First-principles data

monoclinic HfZr$_{4}$C$_{4}$ in C2/m | r²SCAN | net magnetic moment μ: 0.00 Bohr magnetons per atom
monoclinic Bi$_{3}$SbS$_{6}$ in P2$_{1}$/m, (20$\bar{1}$) surface plane | r2SCAN+rVV10 | surface energy: 0.36 J/m²
orthorhombic HoCuS$_{2}$ in Pnma, (001) surface plane | r²SCAN | surface energy: 0.56 J/m²
monoclinic K$_{2}$CaPbO$_{4}$ in P2/c | r2SCAN+rVV10 | formation energy per atom: -1.93 eV per atom
monoclinic strontium zinc tungstate in P2$_{1}$/c | an optimally tuned hybrid (PBE-based, with a spin-orbit correction) | offset of the lowest direct gap above the band gap, calculated with the optimally tuned hybrid: 0.13 eV
Zn7MnIn16O32 in P-43m | r2SCANh | crystallographic density D$_{x}$: 6.71 g cm⁻³ | E$_{compound}$ − E$_{competing}$ phases: 29 meV/atom
hexagonal Na$_{6}$BeO$_{4}$ in P6$_{3}$mc | r2SCAN+rVV10 | V/N: 11.5 Å³ per atom
rhombohedral Lu$_{3}$Fe$_{7}$Co$_{2}$ in R$\bar{3}$m, (0001) surface plane | r²SCAN | work function Φ: 3.06 eV
BaSrHf2O6 in Fm-3m | r²SCAN | formation energy per atom: -3.63 eV per atom
Mg3Al9O15N in Pm | r²SCAN | ε$_{STH}$ − ε$_{VBM}$: 2.43 eV | stabilisation energy of the self-trapped hole relative to the delocalised hole: 1.091 eV
cubic La$_{4}$Si$_{3}$ in I$\bar{4}$3d | r2SCAN+rVV10 | crystallographic density D$_{x}$: 5.28 g cm⁻³ | E$_{compound}$ − E$_{competing}$ phases: -11 meV/atom | atomization energy per atom: 5.25 eV per atom | density of states at the Fermi level: 0.03 per eV per atom
cubic calcium pyroniobate in Fd$\bar{3}$m | r2SCAN+rVV10 | G: 102 GPa | Young's modulus (Y): 251 GPa
orthorhombic Cu$_{2}$ZnSnSe$_{2}$S$_{2}$ in Fmm2, interstitial Ga atom | the study of a defect (r2SCAN, against HSE06's band edges) | defect formation energy E$_{f}$ (E$_{F}$ at midgap, most favorable chemical potentials): 3.07 eV | interstitial formation energy at mid-gap (elemental reference): 1.81 eV
BaCaO2 in R-3m, rhombohedral | r²SCAN | bulk modulus B: 90 GPa
rutile iridium oxide | r2SCAN+rVV10 | G: 106 GPa | Young's modulus (Y): 285 GPa
triclinic N$_{2}$S$_{4}$O$_{2}$ in P$\bar{1}$ | evGW0 | calculated bandgap: 4.40 eV
monoclinic AlTeI in P2$_{1}$/c, (100) surface plane | r2SCAN+rVV10 | surface energy: 0.11 J/m²
monoclinic Cd$_{2}$Zn$_{2}$Te$_{3}$Se in C2, (210) surface plane | r²SCAN | surface energy: 0.30 J/m²
monoclinic CaCuSi$_{2}$ in P2$_{1}$/m | r²SCAN | V/N: 17.6 Å³ per atom
rhombohedral CdAlSbTe in R3m | r2SCAN+rVV10 | crystallographic density D$_{x}$: 5.09 g cm⁻³ | E$_{compound}$ − E$_{competing}$ phases: 15 meV/atom | atomization energy per atom: 2.94 eV per atom
orthorhombic LaPd$_{5}$P$_{2}$ in Immm | r²SCAN | formation energy per atom: -0.83 eV per atom
trigonal Ti$_{6}$Zn$_{2}$N in P$\bar{3}$m1, spin-paired calculation | r²SCAN | formation energy per atom: -0.56 eV per atom
monoclinic Zr$_{2}$Cu in C2/m, (20$\bar{3}$) surface plane | r²SCAN | work function Φ: 3.97 eV
betaII-lithium manganese silicate, neutral O vacancy, μ_O at the O-rich limit | r2SCAN+U | formation enthalpy: 6.12 eV